First-principles data

* LaIr3Pb2 in P6/mmm: PET-MAD-S 1.6 (machine-learned potential) G_VRH 64.37 GPa, Young's modulus (Voigt–Reuss–Hill average) 168.1 GPa, elastic stiffness c11 222.0 GPa, elastic stiffness c12 72.63 GPa, elastic stiffness c13 106.3 GPa, elastic stiffness c33 314.4 GPa
* rock-salt GeS in Fm-3m: DFT (PBEsol) G_VRH 53.76 GPa, Young's modulus (Voigt–Reuss–Hill average) 129.2 GPa, elastic stiffness c11 199.7 GPa, elastic stiffness c12 8.44 GPa, elastic stiffness c44 35.83 GPa, νH 0.202